Calculated properties

CCSD(T)//ωB97X-D3(BJ) run on gaseous S(NEtMe)2, name: bis(ethylmethylamido)sulfur (remark: not checked against measurements) finished: vertical ionisation energy (VIE) = 8.07 eV, ionization energy (adiabatic) = 7.16 eV
r2SCAN-D4//ωB97X-D3(BJ) run on gaseous SeCl(NiPr2), name: chloro(diisopropylamido)selenium (remark: not checked against measurements) finished: vertical ionisation energy (VIE) = 8.15 eV, adiabatic electron affinity EA_ad (anion fragments into a weakly bound complex) = 1.84 eV, anion VDE (anion is a weakly bound complex of fragments) = 3.71 eV